Computed values

Crystal & System & Functional & Remark & Activation energy for permeation, from the gas phase to the top of the easiest path through the glass [eV] & Activation energy for diffusion, from the most stable site to the top of the easiest path through the glass [eV] \\
\hline
Si32P4O74 model of phosphosilicate glass with one phosphorus atom per eight silicon atoms & one H2 molecule, single-cell bottleneck in a ring containing 9 silicon, 1 phosphorus and 10 oxygen atoms, center-to-nearest-atom distance 2.13 Å in the pristine glass, closest approach 2.35 Å between H and O & rev-vdW-DF2 on r2SCAN+rVV10 geometries & not checked against measurements; the glass is a bond-switching model & 0.33 & 0.44 \\